r²SCAN+rVV10 gives 6H-silicon carbide (remark: doubtful: it includes the strain energy of another functional's geometry) a relative energy E_rel (reference: P3m1 structure) of -880.0 meV atom⁻¹.
MS2 gives zinc-blende GeSi a relative energy E_rel (reference: P3m1 structure) of 3.56 meV atom⁻¹.